Computed values

the reaction N2* → 2 N* on Mo(110) precovered with 10.7 O per nm², 1.12 nm² cell by optB88-vdW//rev-vdW-DF2 (remark: the same calculation in rev-vdW-DF2 missed its lab check on clean surfaces' barriers; the layer has a lower arrangement that the search missed; the barrier may be far too high, as the path may not begin at the reactant's lowest pose; the layer rearranges into a higher form than its reference, and a lower one may exist) => activation barrier from the adsorbed reactant 1.31 eV, energy of the transition state relative to the gas-phase reactant 0.64 eV, energy of the transition state less that on the clean surface, both relative to the gas 1.58 eV
Co(PF3)4* → Co(PF3)3* + PF3* on Co/Si-terminated CoSi(100) by rev-vdW-DF2 (remark: this method missed its lab check; the path may rise further; only an estimate, as no saddle converged) => activation barrier from the adsorbed reactant 0.22 eV
AlClF_ads → AlF_ads + Cl_ads on aluminum-terminated Al3Ti(110) by RPBE//rev-vdW-DF2 => activation barrier from the adsorbed reactant 0.45 eV
reaction RuCp2* → Ru(Cp)* + (Cp)* on Ru(0001) precovered with 5.0 O per nm², 1.59 nm² cell by RPBE//rev-vdW-DF2 (remark: DFT didn't follow the whole path; the reactant is unbound in this method, so this means little) => activation barrier from the adsorbed reactant 1.80 eV
CH3C_ads → CH2C_ads + H_ads on silicon-terminated NbSi2(10-12) by r2SCAN+rVV10//rev-vdW-DF2 (remark: the same calculation in rev-vdW-DF2 missed its lab check; the barrier may be too low, as DFT didn't follow the whole path) => activation barrier from the adsorbed reactant 0.86 eV
formation of surface-bound Al(CH3CH(CH2)CH3) and CH3CH(CH2)CH3 fragments from adsorbed Al(CH3CH(CH2)CH3)2 on the (110) face of CoAl terminated by aluminum and cobalt by r2SCAN+rVV10//rev-vdW-DF2 (remark: the same calculation in rev-vdW-DF2 missed its lab check; the slab's lower magnetic state isn't used) => activation barrier from the adsorbed reactant 0.24 eV
reaction SiN(C(CH3)(NCH3))(CH3)* → Me-amd* + Si* on Si-terminated IrSi(011) (axes b < a < c), Me-amd: N,N'-dimethylacetamidinate by RPBE//rev-vdW-DF2 => activation barrier from the adsorbed reactant 1.21 eV
HN(CH3)2_ads → N(CH3)2_ads + H_ads on aluminum-terminated RuAl(100) by optB88-vdW//rev-vdW-DF2 (remark: the same calculation in rev-vdW-DF2 missed its lab check) => activation barrier from the adsorbed reactant 1.00 eV, energy of the transition state relative to the gas-phase reactant -0.17 eV